First-principles data

* amorphous form of InGaZnO4, O atom (bonded to 2 In and 1 Ga; 2.60 Å from the defect) at an O vacancy holding two H (charge 0; as two H on metals; the missing O was bonded to 2 In and 1 Ga; nearest metals In at 2.0 Å, Ga at 2.0 Å, In at 2.9 Å, Ga at 3.6 Å and Ga at 3.9 Å): DFT-r2SCAN (remark: not checked against measurements; a learned potential made the glass; includes a lasting rearrangement of the glass; with the core hole its sign may differ) initial-state O 1s core-level shift (CLS) from the mean O binding energy in the defect-free film -0.41 eV, initial-state ΔBE(O 1s) vs. the same atom without the defect -0.11 eV